* amorphous In-Zn oxide (In:Zn = 1:2), In atom (bonded to 6 O at 2.16 to 2.51 Å), defect-free, quenched sample 3: HSE06 on r²SCAN geometries (remark: such values missed their lab check, which had only other elements; a learned potential made the glass) ¹¹⁵In quadrupolar coupling constant C_Q 176 MHz
* amorphous In-Ga oxide (In:Ga = 2:1), In atom (with a share of the trapped electrons; neighbours O at 2.11, 2.13, 2.24 and 2.34 Å; nearest metal Ga at 2.64 Å; 2.55 Å from the defect) at interstitial H (charge -1; as a hydroxyl; nearest metals In at 2.5 Å, Ga at 2.6 Å, In at 2.6 Å, In at 2.7 Å and In at 3.3 Å): r2SCAN (remark: such values missed their lab check, which had only other elements; a learned potential made the glass; metals trap two of the electrons, and in HSE06 such forms are almost never as stable as charge +1) ¹¹⁵In quadrupolar coupling constant C_Q -232 MHz, electric field gradient asymmetry parameter 0.38